DFT results

| Compound | Case | Method | Remark | Result |
|---|---|---|---|---|
| vapor-phase ligand metathesis of PtF6 with SiH2Cl2 giving PtClF5 and SiH2ClF | - | PBE0-D3(BJ)//ωB97X-D3(BJ) | not checked against measurements; a lower saddle may exist; strong spin-orbit coupling is left out | ΔHTS (T = 298 K, triplet, step 2/2, rel. to separated reactants) -27.3 kJ mol⁻¹ |
| a-SiOₓ (x = 1.5, Si44O66 model) | one Ar atom | r²SCAN on r²SCAN+rVV10 geometries | not checked against measurements; the glass is a bond-switching model | insertion energy at the most favorable site (from the gas phase, negative when bound, median across 5 cells) -0.05 eV |